We ran LAK on r2SCAN geometries on a Zn atom (bonded to 4 O at 1.94 to 2.05 Å) in a-Ga-Zn-O (cation ratio Ga:Zn = 1:5) (defect-free, quenched sample 4) (remark: such values missed their lab check; a learned potential made the glass) and found that its C_Q(⁶⁷Zn) is 24.4 MHz. We ran r²SCAN on a Zn atom (bonded to 4 O; 3.57 Å from the defect) at an O vacancy (charge +2; the missing O was bonded to 2 Ga and 2 Zn; nearest metals Ga at 1.9 Å, Zn at 2.2 Å, Zn at 2.3 Å, Ga at 3.3 Å and Zn at 3.6 Å) in a-Ga-Zn-O (cation ratio Ga:Zn = 1:1) (remark: such values missed their lab check; a learned potential made the glass; includes a lasting rearrangement of the glass) and found that its C_Q(⁶⁷Zn) is 34.8 MHz and its quadrupolar asymmetry is 0.56. When a Zn atom (bonded to 4 O at 1.94 to 2.03 Å) in amorphous In-Zn oxide (In:Zn = 1:5) (defect-free, quenched sample 3) is calculated with LAK on r2SCAN geometries (remark: such values missed their lab check; a learned potential made the glass), the C_Q(⁶⁷Zn) is 10.9 MHz. When a Zn atom (bonded to 4 O; 3.32 Å from the defect) at an O vacancy holding one H (charge -1; as H on metal; the missing O was bonded to 1 Ga and 3 Zn; nearest metals Zn at 1.3 Å, Ga at 1.7 Å, Zn at 2.0 Å, Zn at 2.1 Å and Zn at 3.2 Å) in a-Ga-Zn-O (cation ratio Ga:Zn = 1:2) is calculated with HSE06 on r2SCAN geometries (remark: such values missed their lab check; a learned potential made the glass; it may ionize in a larger cell; metals trap two of the electrons, and in HSE06 such forms are almost never as stable as charge +1), the C_Q(⁶⁷Zn) is 32.0 MHz.